Formula & System & Theory & Remark & Result \\
\hline
fcc Rh(111) roughened by a half-monolayer strip of its own atoms between two straight steps & steps about 14.0 Å apart, 75 Å² surface cell & PBEsol + Boltzmann transport & the same calculation in r2SCAN missed its lab check & diffuseness 1 - p of electron scattering (share of drift momentum lost, 0 if specular) 0.808; added resistivity times thickness per surface of a thick film (averaged over current directions) 4.22 μΩ cm nm; added resistivity times thickness per surface of a thick film (current along [10-1], parallel to the steps) 3.69 μΩ cm nm; added resistivity times thickness per surface of a thick film (current along [1-21], across the steps) 4.76 μΩ cm nm \\
fcc Cu(110) roughened by a compact island of about half a monolayer of its own atoms & surface unit cell of area 108 Å² & LAK + Boltzmann transport & the same calculation in r2SCAN missed its lab check & diffuseness 1 - p of electron scattering (share of drift momentum lost, 0 if specular) 0.329; added resistivity times thickness per surface of a thick film (averaged over current directions) 4.34 μΩ cm nm; added resistivity times thickness per surface of a thick film (current along [1-10]) 3.06 μΩ cm nm; added resistivity times thickness per surface of a thick film (current along [001]) 5.64 μΩ cm nm \\
OsAl(110) substrate with the CsCl-type structure and a thin melt-quenched SiO₂ coating & 38×10¹⁸ atoms/m² layer, arithmetic mean of 2 samples, lateral supercell area 102 Å² & PBEsol + Boltzmann transport & the same calculation in r2SCAN missed its lab check on pure metals; a learned potential made the layer; the bare face reconstructs in this cell & diffuseness 1 - p of electron scattering (share of drift momentum lost, 0 if specular) 0.797; added resistivity times thickness per surface of a thick film (averaged over current directions) 8.65 μΩ cm nm; added resistivity times thickness per surface of a thick film (current along [001]) 4.74 μΩ cm nm; added resistivity times thickness per surface of a thick film (current along [1-10]) 12.58 μΩ cm nm \\
L10 TiAl(111) with one adsorbed H atom per cell & surface unit cell of area 111 Å² & LAK + Boltzmann transport & the same calculation in r2SCAN missed its lab check on pure metals & diffuseness 1 - p of electron scattering (share of drift momentum lost, 0 if specular) 0.830; added resistivity times thickness per surface of a thick film (averaged over current directions) 15.12 μΩ cm nm; added resistivity times thickness per surface of a thick film (current along [1-10]) 12.61 μΩ cm nm; added resistivity times thickness per surface of a thick film (current along [11-2]) 17.63 μΩ cm nm; diffuse-scattering cross-section per defect 2.5 Å²; rise in resistivity times thickness over the clean surface's, scaled to one defect per nm² 0.45 μΩ cm nm \\
IrAl(110) substrate with the CsCl-type structure and a thin melt-quenched Al₂O₃ coating & 49×10¹⁸ atoms/m² layer, arithmetic mean of 2 samples, lateral supercell area 101 Å² & PBEsol + Boltzmann transport & the same calculation in r2SCAN missed its lab check on pure metals; a learned potential made the layer; a wider cell would probably scatter more & diffuseness 1 - p of electron scattering (share of drift momentum lost, 0 if specular) 0.415; added resistivity times thickness per surface of a thick film (averaged over current directions) 16.93 μΩ cm nm; added resistivity times thickness per surface of a thick film (current along [001]) 12.14 μΩ cm nm; added resistivity times thickness per surface of a thick film (current along [1-10]) 21.56 μΩ cm nm \\
hcp Ru(10-11) under a thin melt-quenched SiO2 layer & layer of 40 atoms per nm², mean of 2 samples, cut with its top layer 0.34 Å above the next, 105 Å² surface cell & PBEsol + Boltzmann transport & the same calculation in r2SCAN missed its lab check; a learned potential made the layer & diffuseness 1 - p of electron scattering (share of drift momentum lost, 0 if specular) 0.851; added resistivity times thickness per surface of a thick film (averaged over current directions) 7.70 μΩ cm nm; added resistivity times thickness per surface of a thick film (current along [1-210]) 7.53 μΩ cm nm; added resistivity times thickness per surface of a thick film (current along [10-1-2]) 7.88 μΩ cm nm \\
CsCl-type RhAl(110) with 8.0 O atoms/nm², randomly deposited and annealed & averaged over 2 independent structures, in-plane cell area 100 Å² & PBEsol + Boltzmann transport & the same calculation in r2SCAN missed its lab check on pure metals; a wider cell would probably scatter more & diffuseness 1 - p of electron scattering (share of drift momentum lost, 0 if specular) 0.513; added resistivity times thickness per surface of a thick film (averaged over current directions) 14.22 μΩ cm nm; added resistivity times thickness per surface of a thick film (current along [001]) 18.35 μΩ cm nm; added resistivity times thickness per surface of a thick film (current along [1-10]) 10.09 μΩ cm nm \\
Al-terminated A15 Mo3Al(111) with a flat, clean surface & single primitive cell in the surface plane, no lateral supercell & PBEsol + Boltzmann transport & the same calculation in r2SCAN missed its lab check on pure metals & diffuseness 1 - p of electron scattering (share of drift momentum lost, 0 if specular) 1.121; added resistivity times thickness per surface of a thick film 26.39 μΩ cm nm; diffuseness 1 - p of electron scattering (share of drift momentum lost, 0 if specular) (before relaxation) 1.148; added resistivity times thickness per surface of a thick film (if it were fully diffuse) 23.54 μΩ cm nm \\